Compound  Symmetry  System  Method  Surface energy γ [J/m²]
NaBa2O6I  Fm-3m  (110) surface, 11.7 Å film  PBEsol  0.77
orthorhombic N4NbTa3(100) slab  Imm2, No. 44  7.3-Å-thick slab  PET-MAD-S 1.6 (machine-learned potential)  3.38